With DFT (r2SCAN), we obtain for ordered Ta0.5Nb0.5C (I41/amd, tetragonal) (temperature: 1200, phases: crystal) a volume of the crystal at 1200 K, by ab initio dynamics of 11.52 Å³ per atom.